HSE run on BaAl₂Te₄ [P4/nbm, no. 125] finished: optical permittivity ε_opt = 6.10, index of refraction (n) = 2.47, birefringence = 0.217, reflectance in the transparent region below the gap = 0.179, electronic part of the polarisability (α_el) = 36.9 Å³ per formula unit
r²SCAN+U and HSE06 run on MnPO₄ [Pnma, no. 62] finished: optical permittivity ε_opt = 3.52, lattice contribution to the static dielectric constant = 5.04, index of refraction (n) = 1.88, birefringence = 0.149, reflectance in the transparent region below the gap = 0.093, electronic part of the polarisability (α_el) = 7.54 Å³ per formula unit [experiment: refractive index = 1.92 (purpurite, single crystal, at 589 nm, greatest principal value), size of the birefringence = 0.07 (purpurite, at 589 nm)]
r²SCAN+U and HSE06 run on SrFeN3 [Cmcm] (remark: has imaginary modes) finished: optical permittivity ε_opt = 7.89, index of refraction (n) = 2.81, birefringence = 0.956, reflectance in the transparent region below the gap = 0.226, electronic part of the polarisability (α_el) = 11.9 Å³ per formula unit, maximum polar LO phonon wavenumber = 1606 cm^-1
HSE run on Sr₂PtSnO₆ [P2₁/c, no. 14] finished: optical permittivity ε_opt = 5.01, index of refraction (n) = 2.24, birefringence = 0.012, reflectance in the transparent region below the gap = 0.146, electronic part of the polarisability (α_el) = 17.5 Å³ per formula unit
HSE run on Sr₂SeS [R3̄m, no. 166] finished: optical permittivity ε_opt = 4.45, index of refraction (n) = 2.11, birefringence = 0.004, reflectance in the transparent region below the gap = 0.127, electronic part of the polarisability (α_el) = 14.7 Å³ per formula unit
HSE run on BaSrTe₂ [R3̄m, no. 166] finished: optical permittivity ε_opt = 5.30, index of refraction (n) = 2.30, birefringence = 0.004, reflectance in the transparent region below the gap = 0.155, electronic part of the polarisability (α_el) = 22.5 Å³ per formula unit
HSE run on SrCoAs₂O₇ [P2₁/c, no. 14] finished: optical permittivity ε_opt = 3.00, index of refraction (n) = 1.73, birefringence = 0.015, reflectance in the transparent region below the gap = 0.072, electronic part of the polarisability (α_el) = 14.5 Å³ per formula unit
HSE run on BaSrCu2S2F2 [P4mm] finished: optical permittivity ε_opt = 4.61, index of refraction (n) = 2.15, birefringence = 0.285, reflectance in the transparent region below the gap = 0.133, electronic part of the polarisability (α_el) = 18.6 Å³ per formula unit
r²SCAN and r²SCAN+rVV10 run on MoTeS [R3m] finished: optical permittivity ε_opt = 14.7, lattice contribution to the static dielectric constant = 0.97, index of refraction (n) = 3.84, birefringence = 1.492, reflectance in the transparent region below the gap = 0.344, electronic part of the polarisability (α_el) = 12.5 Å³ per formula unit
r²SCAN and r²SCAN+rVV10 run on BaErAgSe₃ [Cmcm, no. 63] finished: optical permittivity ε_opt = 6.61, lattice contribution to the static dielectric constant = 8.86, index of refraction (n) = 2.57, birefringence = 0.138, reflectance in the transparent region below the gap = 0.194, electronic part of the polarisability (α_el) = 24.5 Å³ per formula unit
r²SCAN+rVV10 and HSE06 run on PdN₂F₃ [C2/m, no. 12] finished: optical permittivity ε_opt = 3.30, lattice contribution to the static dielectric constant = 0.95, index of refraction (n) = 1.82, birefringence = 0.592, reflectance in the transparent region below the gap = 0.084, electronic part of the polarisability (α_el) = 8.96 Å³ per formula unit
r²SCAN and HSE06 run on Li₂MnSnS₄ [Pc, no. 7] finished: optical permittivity ε_opt = 4.41, lattice contribution to the static dielectric constant = 2.58, index of refraction (n) = 2.10, birefringence = 0.051, reflectance in the transparent region below the gap = 0.126, electronic part of the polarisability (α_el) = 22.5 Å³ per formula unit
HSE run on monazite-type CaSeO₄ finished: optical permittivity ε_opt = 2.87, index of refraction (n) = 1.69, birefringence = 0.048, reflectance in the transparent region below the gap = 0.067, electronic part of the polarisability (α_el) = 7.21 Å³ per formula unit
HSE run on SrZn2P2 [P-3m1] finished: optical permittivity ε_opt = 8.91, index of refraction (n) = 2.99, birefringence = 0.060, reflectance in the transparent region below the gap = 0.248, electronic part of the polarisability (α_el) = 17.7 Å³ per formula unit
HSE run on La2Cu2O5 [C2/m] finished: optical permittivity ε_opt = 4.81, index of refraction (n) = 2.19, birefringence = 0.471, reflectance in the transparent region below the gap = 0.140, electronic part of the polarisability (α_el) = 16.9 Å³ per formula unit
r²SCAN and PBEsol+U run on Mn₂SnS₄ [Cmmm, no. 65] finished: optical permittivity ε_opt = 7.42, lattice contribution to the static dielectric constant = 10.3, index of refraction (n) = 2.72, birefringence = 0.209, reflectance in the transparent region below the gap = 0.214, electronic part of the polarisability (α_el) = 22.9 Å³ per formula unit